Simulation summary

| Crystal | Space group | Case | Theory | Remark | Formation energy from the elements [eV per atom] | measured |
|---|---|---|---|---|---|---|
| HgO₆SeW | P-42₁m, #113 | - | rev-vdW-DF2 | - | -1.3 | - |
| AlAs₆Ga₂In₃ | C222, #21 | - | GGA-PBE | doubtful: it includes the strain energy of another functional's geometry | -0.3 | - |
| Ge₂PbSi | P3m1, #156 | - | GGA-PBEsol | doubtful: it includes the strain energy of another functional's geometry | 0.3 | - |
| GeNi₂Si | P2₁/m, #11 | - | MS2 | doubtful: it includes the strain energy of another functional's geometry | -0.4 | - |
| Ge₅N₈Si | I-4, #82 | - | MACE-MPA-0+D3(BJ) (machine-learned potential) | - | -0.3 | - |
| MoS₈V₃ | C2/m, #12 | - | r2SCAN meta-GGA | - | -0.8 | - |
| AlBN₂ | P-6m2, #187 | - | DFT-LDA | - | -0.9 | - |
| Pb2TiTaO6 | P4/mmm | - | GGA-PBE | - | -2.2 | - |
| O₄TaTi | P-4m2, #115 | - | GGA-PBE | - | -2.7 | - |
| B₂C₂InLi | Imm2, #44 | - | GGA-PBEsol | - | 0.0 | - |
| Nb₂O₈TaV | Cmm2, #35 | - | LAK | doubtful: it includes the strain energy of another functional's geometry | -2.9 | - |
| AlGa₂InO₆ | Cm, #8 | - | GGA-PBEsol | - | -2.1 | - |
| GeO₄Si | Cmmm, #65 | - | GGA-PBE | - | -2.1 | - |
| H₂Pd₂Th | P6/mmm, #191 | - | MS2 | - | -0.5 | - |
| BN₂Sb | P3m1, #156 | - | vdW-DF | - | 0.3 | - |
| Cd2SeTe | P3m1 | - | PBE+D3(BJ) | - | -0.3 | - |
| Al₂LuO₆Y | R32, #155 | - | SevenNet-l3i5 (machine-learned potential) | - | -3.3 | - |
| O₂₄Sn₁₁V | Pmm2, #25 | - | GGA-PBE | - | -1.5 | - |
| LaScSn | I4/mmm, #139 | - | GGA-PBEsol | - | -0.7 | - |
| La3TaO7 | C2221 | - | GGA-PBEsol | - | -3.5 | - |
| LaTaO4 | Cmc21 | - | r2SCAN meta-GGA | doubtful: it includes the strain energy of another functional's geometry | -3.6 | - |
| Bi₄Co₃F₆O₆ | P1, #1 | - | PBE+U | - | -2.0 | - |
| AlAsInP | R3m, #160 | - | DFT-LDA | - | -0.4 | - |
| C₃Hf₈N₃ | C2/m, #12 | C2/m atomic arrangement with 33% mixed pairs | BLYP | doubtful: it includes the strain energy of another functional's geometry | -1.1 | - |
| PbSi3C4 | P3m1 | - | DFT-LDA | - | 0.3 | - |
| GST124 (GeSb₂Te₄) | R3m, #160 | - | LAK | doubtful: it includes the strain energy of another functional's geometry | 0.0 | GeSb2Te4 (layered tetradymite-like, R-3m): formation enthalpy -79.14 kJ/mol (298 K, silver-saturated, extrapolated from 455-505 K, EMF of galvanic cells) |
| Y2Mg3Zn5 | Amm2 | - | r2SCAN meta-GGA | - | -0.2 | - |
| Pb₃Se₂SnTe₂ | C2/m, #12 | - | MACE-MPA-0 (machine-learned potential) | - | -0.5 | - |
| MoReS₄ | P-6m2, #187 | - | DFT-LDA | doubtful: it includes the strain energy of another functional's geometry | -0.8 | - |
| AlMg₄Sr | P-6m2, #187 | - | DFT-LDA | - | 0.0 | - |
| Hf₃Si₈Ti₅ | Pmm2, #25 | - | optB88-vdW | doubtful: it includes the strain energy of another functional's geometry | -0.4 | - |
| In3AlN4 | R3m | - | MACE-MPA-0 (machine-learned potential) | - | -0.2 | - |